Computed values

Formula, Space group, System, Theory, Remark, Result
Ca2Ru2O7, Imma, -, N12, -, DOS near EF (about ±0.4 eV) 0.614 states/eV per atom; spin polarization near EF 3.77 %; largest atomic spin magnetic moment 1.251 μB
rhombohedral CrInO3, "R-3, No. 148", "(10-11) slab, t_film = 8.6 Å", HSE06, -, calculated energy band gap 1.63 eV
Hg3Zn2Te5, Cm, "V substituting for Zn, 1 in 6", r2SCAN+D3(BJ)-ATM, "doubtful: the moment doesn't fit the electron count, so bands are partly filled on this k-mesh", cell spin magnetic moment 2.889 μB; largest atomic spin magnetic moment 2.568 μB
Mn2Ni2Co, Cm, -, MEAM (force field), -, volume 11.5 Å³ per atom
tetragonal AlFe2Ti, "P4/mmm, No. 123", "neutral O_i, cell size N_atoms = 32", r2SCAN, "doubtful: the cells may be in different spin or electronic states, so their differences needn't come from the stated change", DOS near EF (about ±0.4 eV) 0.485 states/eV per atom; spin polarization near EF -17.16 %; cell spin magnetic moment 8.121 μB; largest atomic spin magnetic moment 2.152 μB
triclinic NbBiO4, -, "Hf_Nb (site 2 of 2), 1-in-4 replacement", PBEsol, "doubtful: the moment doesn't fit the electron count, so bands are partly filled on this k-mesh", cell spin magnetic moment 0.833 μB; largest atomic spin magnetic moment 0.129 μB
trigonal Pd6Ca2Sb3, "P31m, No. 157", "Bi_Sb, 1-in-9 replacement", r2SCAN, -, lattice constant a 7.693 Å; c lattice constant 4.529 Å; mean dopant–neighbour distance over the 5 closest atoms 2.699 Å; volumetric strain based on volume per atom 0.607 %
monoclinic ordered Mg0.5Cd0.5Te0.5S0.5, "Cm, No. 8", -, r2SCAN, -, bulk modulus K 48 GPa
Ge10Si5C, P1, "neutral Ge vacancy (site 5 of 10), 32-atom cell", HSEsol, -, DOS near EF (about ±0.4 eV) 0.121 states/eV per atom
AuCu2NiSn2, C2/m, "(100) surface, 19.5 Å film", vdW-DF2, -, DOS near EF (about ±0.2 eV) 0.411 states/eV per atom
orthorhombic CaTiO3, Pnma, "(001) surface, 5.3 Å film", r2SCAN, -, surface energy γ 1.09 J m⁻²
hexagonal Cr2W, "P6_3/mmc, No. 194", -, r2SCAN, -, lattice constant a 4.784 Å; c lattice constant 7.822 Å; volumetric mass density 12.33 g/cm³; average nearest-neighbor distance 2.489 Å; shortest interatomic distance d_min 2.342 Å
rhombohedral CoFe6Ge, "R-3m, No. 166", "neutral V_Co, cell size N_atoms = 32", r2SCAN, -, "avg. 1NN radial relaxation around the defect (+ outward, − inward) -0.084 Å; maximum host-atom displacement Δr_max 0.102 Å"
rhombohedral ZrSc8N6, "R-3, No. 148", "neutral V_Sc (6-fold site), cell size N_atoms = 30", r2SCAN, -, DOS near EF (about ±0.4 eV) 0.355 states/eV per atom
rhombohedral CrAg2Br6, "R-3, No. 148", -, rev-vdW-DF2, -, volume 26.2 Å³ per atom
tetragonal PdTi, "P4/mmm, No. 123", "(1 1 0) slab, t_film = 9.9 Å", r2SCAN+rVV10, -, surface energy γ 2.31 J m⁻²